DFT results

grain boundary diffusion of Si along the Σ3(112)[1-10] symmetric tilt boundary of fcc Cu by r2SCAN (remark: this method missed its lab check) => Em of the substitutional Si–Cu vacancy pair along [1-10] 0.61 eV, Em of the substitutional Si–Cu vacancy pair along [11-1] 0.90 eV, Si interstitial(cy) migration barrier along [1-10] 0.51 eV, Si interstitial(cy) migration barrier along [11-1] 0.68 eV